First-principles data

Within transition-state theory on HSE06-D3(BJ)//r2SCAN+rVV10, the reaction Hf(OiPr)4 → Hf(OiPr)3* + OiPr* (Hf(OiPr)4 = tetraisopropoxohafnium) on amorphous HfO$_2$ with 6.7 OH per 100 Å² of surface (2.39 nm² slab cell, gas phase at 10 Pa) (remark: r2SCAN+rVV10 missed its lab check on sticking probabilities; one patch of a glass that a learned potential made; other bonds change too; the product can fall back, so it assumes a further step that takes 1 s; the saddle may be that of another motion; with estimated vibrations) is found to have a log10 of net reaction events per site per second at 150 °C, disregarding competing reactions of -6.6, a log10 of net reaction events per site per second at 250 °C, disregarding competing reactions of -5.3, a log10 of net reaction events per site per second at 350 °C, disregarding competing reactions of -4.5 and a log10 of net reaction events per site per second at 450 °C, disregarding competing reactions of -3.9.